First-principles data

HSE06+rVV10 on r2SCAN+rVV10 geometries predicts that single Y atom on suspended single-layer 1H-MoS2 with one V_S in the top face (remark: not checked against measurements) has a penetration barrier from above, relative to the landing site of 6.57 eV and a penetration barrier from below, relative to the landing site of 4.20 eV.